[binary-encounter-Bethe (BEB) theory on Hartree-Fock orbitals with an ωB97M-V threshold] gaseous CH2I, name: iodomethyl radical (remark: not checked against measurements): total ionization cross section at an incident electron energy of 70 eV = 7.89 Å², total ionization cross section at an incident electron energy of 100 eV = 7.32 Å², total ionization cross section at an incident electron energy of 200 eV = 5.43 Å², total ionization cross section at an incident electron energy of 500 eV = 3.02 Å², total ionization cross section at an incident electron energy of 1000 eV = 1.79 Å²
[B2GP-PLYP-D3(BJ)//ωB97X-D3(BJ)] the gas-phase dissociative electron attachment e⁻ + c-C4H6F2 → C4H6F⁻ (SMILES F[C]1CCC1) + F, parent molecule: 1,1-difluorocyclobutane (remark: not checked against measurements): 0 K thermochemical threshold energy = 4.87 eV
[HSE06 ΔSCF on r2SCAN geometries] amorphous InGaZnO4 cooled from the melt at 3 K/ps, Ga atom (with a share of the trapped electrons; neighbours O at 1.84, 1.93 and 2.00 Å; nearest metal Zn at 2.55 Å; 1.54 Å from the defect) at an O vacancy (charge 0; the missing O was bonded to 2 Ga and 2 Zn; nearest metals Ga at 1.5 Å, Zn at 1.8 Å, Zn at 1.9 Å, Ga at 2.4 Å and Zn at 3.5 Å) (remark: not checked against measurements; a learned potential made the glass): Ga 2p core-level shift (CLS) from the mean Ga binding energy in the pristine film = -0.33 eV
[r2SCAN+rVV10] W substitution at Mo paired with a neighbouring H adatom, free-standing 2D 2H-MoS2 (remark: such values missed their lab check): donor level (1+/0) above Ev = 0.99 eV, donor level (1+/0) below Ec = 0.78 eV, (+1/0) charge transition level relative to the vacuum level = -5.17 eV, acceptor level (0/1-) above Ev = 1.83 eV, acceptor level (0/1-) below Ec = -0.06 eV, (0/-1) charge transition level relative to the vacuum level = -4.33 eV
[DFT-r2SCAN] BN in F-43m, vacancy of N, in its lowest form at each charge (remark: not checked against measurements): principal value of the isotropic elastic dipole tensor, P, for q = +1 and EF = E_VBM (positive = expansive) = -1.8 eV
[r2SCAN+rVV10] bare (111)-oriented rhodium surface, O atom (in C6H5CoO; bonded to C, and to Rh of the surface) of the adsorbed product of the step CoCp(CO)2 → Co(C5H5)(CO)* + CO*, surface coverage 1.01 nm⁻² (remark: the product may have lower forms): oxygen–carbon bond length = 1.23 Å, O–Rh bond length to the surface = 2.19 Å, height relative to the topmost heavy atom of the surface before adsorption = 2.1 Å
[DFT-r2SCAN] bixbyite indium oxide, vanadium incorporated on the In sublattice, In site (6 × O, 2.13–2.23 Å), q = +2 (remark: such values missed their lab check, which had only other elements): mean In 3d BE shift vs. defect-free bulk in the initial-state approximation (2 atoms 3.4 Å from the defect centre, lower-valued of 2 groups at this distance) = 0.67 eV, average initial-state In 3d core-level shift (CLS, binding-energy scale) from pristine bulk for 2 atoms in the shell 3.4 Å from the defect center, higher in value of the shell's 2 environments = 0.81 eV, mean initial-state In 3d binding energy shift of 2 atoms at 3.5 Å from the defect centre, relative to the pristine crystal = 0.71 eV, indium 3d initial-state core-level shift (CLS) in binding energy with respect to the pristine crystal, for the one atom with the lower value among 2 inequivalent types 3.8 Å from the center of the defect = 0.69 eV, average initial-state In 3d core-level shift (CLS, binding-energy scale) from pristine bulk for 4 atoms in the shell 3.8 Å from the defect center, higher in value of the shell's 2 environments = 0.79 eV
[DFT (LDA)] wurtzite AlN with In on 4.17% of the cation sites, stress-free, one quasi-random Al46In2N48 cell (remark: the same calculation in r2SCAN+rVV10 missed its lab check): ε∞ (E ⊥ c) = 4.55, high-frequency dielectric constant parallel to the c axis = 4.77
[B3LYP-D4/C-PCM with no outer waters] [Cd(HO2)3(H2O)2]⁻ anion in water, distorted trigonal bipyramidal, singlet, ligand bound by 3 O, protonated at O ×3; ligand, in any protonation state: peroxide: oxygen–hydrogen bond length for the most positive hydrogen = 0.970 Å, ZPE correction = 255.7 kJ mol⁻¹, CN of Cd = 5
[r2SCAN molecular dynamics] clean (100)-oriented tungsten surface, one impact of a neutral 15 eV He atom, incident along the normal, on a line that passes 1.36 Å from W at the top and 1.23 Å from W 1.5 Å below the top, slab at 0 K (remark: not checked against measurements; one trajectory, not a mean): final number of broken substrate bonds = 0.00
[RPBE//PBE0-D3(BJ)] gas-phase reaction CH3CH(CH3)NCCHNC(CH3)CH3 → CH3C(CH3)NCHCNH + CH3CHCH2 (remark: not checked against measurements): heat of reaction, ΔH, at 298 K = 56.6 kJ mol⁻¹
[DFT-r2SCAN] indium gallium oxide (amorphous, 3 In per 1 Ga), In atom (with a share of the trapped electrons; neighbours O at 2.06, 2.13, 2.23 and 2.27 Å; nearest metal In at 2.71 Å; 2.03 Å from the defect) at an O vacancy holding one H (charge -1; as H on metal; the missing O was bonded to 2 In and 1 Ga; nearest metals In at 2.0 Å, In at 2.0 Å, In at 3.4 Å, In at 3.4 Å and In at 3.5 Å) (remark: a learned potential made the glass; metals trap two of the electrons, and in HSE06 such forms are almost never as stable as charge +1): defect-induced increase in the s-electron population of the atom's sphere = 0.07
[optB88-vdW//r2SCAN+rVV10] bare Cu(100), HfCl4 adsorbed on a full inhibitor layer of aniline (bound by aniline → C6H6N* + ½ H2; 3.9 per nm²), 1.01 nm² cell (remark: not checked against measurements): energy change on adsorption of the intact molecule (negative if bound) = -0.74 eV
[RPBE ΔSCF on r2SCAN+rVV10 geometries] Ir(111), with a quarter layer of O in fcc hollows (2×2), surface O atom (bonded to 2 Si of the adsorbate; 1.8 Å above the adsorbate-free surface's top heavy atom) beside reacted Si2Cl6 (split into Cl2Si (on Ir and O), Cl3OSi (with O from the slab, on Ir) and Cl (on Ir)), coverage 0.98 per nm² (remark: its lab check passed, but had no case like this; other products may be lower): O 1s core-level binding energy relative to EF (calibrated against one experimental peak) = 531.74 eV
[LAK on r2SCAN geometries] amorphous Ga-Zn oxide (Ga:Zn = 1:1), Ga atom (neighbours O at 1.89, 1.95, 1.95, 1.95 and 2.01 Å; nearest metal Ga at 3.10 Å; 2.7 Å from the defect) at interstitial H (charge 0; as H on metal; nearest metals Zn at 1.8 Å, Ga at 2.6 Å, Ga at 2.7 Å, Ga at 2.8 Å and Ga at 2.9 Å) (remark: a learned potential made the glass; the isotropic part lacks core polarization; this form is never the stable one in HSE06): Fermi contact term of the ⁶⁹Ga nucleus = -17.5 MHz, principal value of A(⁶⁹Ga) with the smallest magnitude = -16.9 MHz, intermediate-magnitude principal value of the ⁶⁹Ga hyperfine tensor = -17.5 MHz, largest-magnitude principal component of the gallium-69 hyperfine interaction = -18.1 MHz
[transition-state theory on HSE06-D3(BJ)//r2SCAN+rVV10] amorphous HfO2 with 6.7×10¹⁴ OH/cm², reaction [CH3O3S]* + HfCp(NMe2)3 → NMe2* + [CH3O3S]Hf(C5H5)(NMe2)2* (HfCp(NMe2)3 = (cyclopentadienyl)tris(dimethylamido)hafnium) at a full inhibitor layer of methanesulfonic acid (bound by MeSO3H + OH* → CH3SO3* + H2O; 4.2 per nm²), less one molecule per cell,, 1.19 nm² surface unit cell, gas-phase pressure of 10 Pa (remark: not checked against measurements; from a constrained structure, not a true saddle; one patch of a glass that a learned potential made; the reference layer relaxed to a lower form; with estimated vibrations): log10(k/s⁻¹) from the adsorbed state at 250 °C = -9.2
[transition-state theory on optB88-vdW//r2SCAN+rVV10] amorphous SiO2 with 4.1×10¹⁴ OH/cm², reaction O-H* + Ru(PhEt)(Et-chd) → O-Ru(PhEt)(Et-chd·H)* (Ru(PhEt)(Et-chd) = (1-ethyl-1,4-cyclohexadiene)(ethylbenzene)ruthenium), 1.45 nm² surface unit cell, gas-phase pressure of 10 Pa (remark: r2SCAN+rVV10 missed its lab check on sticking probabilities; a higher saddle may lie on the way; a lower path may exist; an approximate top, which may be no true saddle; one patch of a glass that a learned potential made; the slab has a lower form): log10 kr (reverse reaction, kr in s⁻¹) at 250 °C = 8.2
[RPBE] Al5Mo in No. 167, molybdenum-on-aluminum-site plus aluminum monovacancy pair (remark: not checked against measurements): association energy (Al vacancy and Mo on Al's site, positive means attraction) = 0.02 eV
[DD-PBE0] F at an interstitial site in amorphous In-Ga oxide (In:Ga = 1:5 at. ratio), fluoride site in the -1 state, F bound to 2 Ga (1.93, 1.99 Å), EF at the CB edge, ref. ½F2 (remark: a learned potential made the glass; not checked against measurements; one site in one model): energy of formation for charge state -1 = -4.08 eV
[DFT-r2SCAN] amorphous phase of In-Ga-Zn-O with 2:2:1 cation stoichiometry, O atom (bonded to 1 In, 2 Ga and 1 Zn; 3.74 Å from the defect) at interstitial H (charge -1; as a hydroxyl; nearest metals Zn at 2.3 Å, Zn at 2.4 Å, Ga at 2.7 Å, Zn at 2.7 Å and Ga at 2.7 Å) (remark: not checked against measurements; a learned potential made the glass; the structure isn't a minimum in HSE06; metals trap two of the electrons, and in HSE06 such forms are almost never as stable as charge +1; without the cell's charged background, about 0.2 eV higher per unit of positive charge; with the core hole its sign may differ): initial-state oxygen 1s core-electron binding energy minus its mean value in the film without defects = 0.22 eV, initial-state contribution to the O 1s binding energy shift, referenced to the same atom with no defect present = 0.00 eV
[transition-state theory on ωB97M-V//r2SCAN+rVV10] amorphous Al2O3 with 7.2 OH per nm², reaction C11H19O2* + H* → Hthd at a full inhibitor layer of 2,2,6,6-tetramethyl-3,5-heptanedione (enol) (bound by Hthd + OH* → C11H19O2* + H2O; 1.8 per nm²), 1.11 nm² cell (remark: r2SCAN+rVV10 missed its lab check on layers' densities and losses; one patch of a glass that a learned potential made; the slab has a lower form): Arrhenius-form activation energy for release of the gaseous product from the surface at 250 °C = 1.55 eV, log10 k_des (k_des in s⁻¹) for the gaseous product at 250 °C = 3.5
[rev-vdW-DF2] the reaction SiH3CH3* → SiH2CH3* + H* on Si-terminated Mo3Si(110) (remark: not checked against measurements): surface reaction energy ΔE, each adsorbate in its own cell = 0.02 eV
[LC-ωPBE-D3(BJ)/SMD//B3LYP-D4] aqueous cleavage of the Si-O bond of Si(OH)-O at a corner of the prism Si6O9, on the edge between its two triangles, whose other corners bear H (a cluster model of SiO2) by HF, explicit solvation by 3 further H2O, 1 mol dm⁻³ etchant, by an associative mechanism (remark: this method missed its lab check): effective activation Gibbs energy at 25 °C (maximum rise above the lowest preceding minimum, reactants included) = 65.2 kJ mol⁻¹, lg(k/s⁻¹) per bond from Eyring theory at 25 °C and c(etchant) = 1 mol/L = 1.4
[rev-vdW-DF2//r2SCAN+rVV10] H-passivated Si(001)-(2×1) with rebonded SB step edges, reaction SnCl4(g) + H* → SnCl3* + HCl(g) (exchange with a surface group; the two bonds swap partners) at a surface Si atom that is rebonded to a step, 4.73 nm² simulation cell (remark: not checked against measurements): reactant adsorption energy (negative if bound) = -0.45 eV, energy change on going from the separated reactants to the separated products = -0.46 eV
[r2SCAN-D4//ωB97X-D3(BJ)] gaseous Ga(SMe)3, name: tris(methanethiolato)gallium (remark: not checked against measurements): vertical ionization energy = 8.31 eV, AIE = 8.35 eV, EA_adiab = 0.89 eV, vertical photodetachment energy of the anion = 2.06 eV
[DFT (LDA)] ZrO2 (polar orthorhombic, No. 29) doped with Sc and Nb on 12.5% and 12.5% of the cation sites respectively, fully relaxed, one Zr24Sc4Nb4O64 special quasirandom structure (SQS), single-domain, x_1 along the long axis and x_3 along P, with P referenced to fluorite (remark: not checked against measurements): piezoelectric stress constant e33 = -1.75 C/m², piezoelectric stress constant e31 = -1.57 C/m², piezoelectric stress constant e32 = -1.82 C/m², piezoelectric stress constant e15 = -0.27 C/m², piezoelectric stress constant e24 = 0.79 C/m²
[B2GP-PLYP-D3(BJ)//ωB97X-D3(BJ)] the gas-phase dissociative ionization e⁻ + Ni(allyl) → Ni⁺ + allyl + 2 e⁻ (remark: not checked against measurements): 0 K thermochemical threshold energy = 9.56 eV
[rev-vdW-DF2] AlN(10-10), with one NH2 on each top Al and one H on each top N, band of the Al-N stretch of NH2 bonded to Al (mixed with the motion of the slab's own bonds; the lower in wavenumber of 2 such; 2 modes per cell) at the reacting site before the step N-H* + MoO2Cl2 → N-MoO2Cl* + HCl, 0.9 nm² cell (remark: not checked against measurements): IR intensity per cell from the dynamic dipole normal to the surface = 0.9 km/mol
[RPBE//rev-vdW-DF2] CH2OH adsorbed on Mo(110) precovered with 1.7 PhEt per nm², 1.75 nm² cell, PhEt: ethylbenzene (remark: the same calculation in rev-vdW-DF2 missed its lab check on clean surfaces; the search may have missed a lower arrangement of the layer; the clean surface's cell may differ in width): change in adsorption energy relative to the clean surface (positive = weaker binding) = 0.32 eV
[r2SCAN-D4//ωB97X-D3(BJ)] electron-attachment-induced fragmentation of vapor-phase MnO(OH) into Mn(OH)⁻ and neutral O (remark: not checked against measurements): 0 K thermochemical threshold energy = 3.71 eV
[B2GP-PLYP-D3(BJ)//ωB97X-D3(BJ)] electron-induced heterolytic cleavage of gas-phase SbBr into the Sb cation and the Br anion (remark: not checked against measurements; an atom's spin-orbit lowering may be too small): 0 K thermochemical threshold energy = 7.99 eV
[rev-vdW-DF2] NH2/NH-terminated β-Si3N4(0001) (6.0 NH2 nm⁻², 6.0 NH nm⁻²), band of the antisymmetric N-H stretch of weakly hydrogen-bonded NH2 bonded to Si (7 modes per cell) at the reacting site before the step N-H* + MoF6 → N-MoF5* + HF, slab model with a cell area of 1.5 nm²: d_avg of the bonds involved in the stretching mode = 1.021 Å